First-principles data

At the r²SCAN+U level, CaNpO4 in C2/m shows an enthalpy of formation of -3.17 eV/atom.
According to DFT-r2SCAN, monoclinic AgPdAuO4 in P2/m has an enthalpy of formation of -0.30 eV/atom.
According to r²SCAN+rVV10, Ag3Cd3Ga11Te20 in R3 has an enthalpy of formation of -0.35 eV/atom.
At the DFT-r2SCAN level, tetragonal Mo2RuAl4B2 in I-4m2 shows an enthalpy of formation of -0.57 eV/atom.
At the r²SCAN+rVV10 level, Na3SnBi2 in Fmmm shows an enthalpy of formation of -0.33 eV/atom.
According to DFT-r2SCAN, orthorhombic Zr2Se2S in Fddd has an enthalpy of formation of -1.67 eV/atom.
According to DFT-HSE06, CeHf3O8 in P-1 has an enthalpy of formation of -3.54 eV/atom.
At the r²SCAN+U level, orthorhombic La2Cu2O5 in Pbam shows an enthalpy of formation of -2.46 eV/atom.
According to r²SCANh, triclinic Ga4Al5BiSb6As2 in P1 has an enthalpy of formation of -0.31 eV/atom.
At the DFT-r2SCAN level, Cr3BeN in Cmcm shows an enthalpy of formation of -0.23 eV/atom.
According to r²SCANh, orthorhombic ordered Mg1.5Cd0.5Zn2Si3As6S in Pmm2 has an enthalpy of formation of -0.43 eV/atom.
At the r²SCAN+U level, ZnMo2O4 in Fd-3m shows an enthalpy of formation of -1.88 eV/atom.
At the HSE06+D3 level, orthorhombic ordered W0.5Mo0.5S2 in Pmmn shows an enthalpy of formation of -0.94 eV/atom.
According to DFT-r2SCAN, Mn4Ni3As4 in P-43m has an enthalpy of formation of -0.43 eV/atom.
According to r²SCAN+D4, trigonal W2Si3As3S4 in P-3 has an enthalpy of formation of -0.51 eV/atom.
According to DFT-r2SCAN, trigonal SmAl2C2 in P-3m1 has an enthalpy of formation of -0.40 eV/atom.
According to DFT-r2SCAN, tetragonal AgHg2AlTe4 in I-4 has an enthalpy of formation of -0.31 eV/atom.
According to DFT-r2SCAN, hexagonal ZrBeSi in P63/mmc has an enthalpy of formation of -0.78 eV/atom.
At the DFT-HSE06 level, tetragonal BaSnGeSbAs in P42 shows an enthalpy of formation of -0.49 eV/atom.
According to DFT-r2SCAN, orthorhombic SiO2 in Fdd2 has an enthalpy of formation of -3.05 eV/atom. Experimentally, SiO2 (phase not stated) has a formation enthalpy of -910.9 kJ/mol (298 K).
At the DFT-r2SCAN level, cubic Li2AgSb in F-43m shows an enthalpy of formation of -0.51 eV/atom.
At the DFT-r2SCAN level, tetragonal Li4Tl3Pb in I4/mmm shows an enthalpy of formation of -0.27 eV/atom.
At the DFT-r2SCAN level, tetragonal AlTa2O6 in P42/mnm shows an enthalpy of formation of -3.07 eV/atom.
According to DFT-r2SCAN, HfO2 in Pca21 has an enthalpy of formation of -3.78 eV/atom. When HfO2 (phase not stated) is measured, the formation enthalpy is -1118 kJ/mol.
At the DFT-r2SCAN level, monoclinic Hg3Be4Te7 in C2 shows an enthalpy of formation of -0.33 eV/atom.
At the r²SCAN+rVV10 level, trigonal PbSnGeTe3 in P3m1 shows an enthalpy of formation of -0.25 eV/atom.
At the optB86b-vdW level, trigonal KSi2 in P-3m1 shows an enthalpy of formation of -0.01 eV/atom.
According to DFT-PBEsol, rhombohedral NiZnAl4 in R-3m has an enthalpy of formation of -0.21 eV/atom.
According to DFT-r2SCAN, monoclinic Ba4Si4O11 in P21 has an enthalpy of formation of -3.10 eV/atom.
At the DFT-r2SCAN level, tetragonal SrZrSb in P4/nmm shows an enthalpy of formation of -0.87 eV/atom.
According to DFT-r2SCAN, monoclinic CsZnInTe3 in C2/c has an enthalpy of formation of -0.81 eV/atom.
At the r²SCAN+rVV10 level, tetragonal BeCN2 in I-42d shows an enthalpy of formation of -0.57 eV/atom.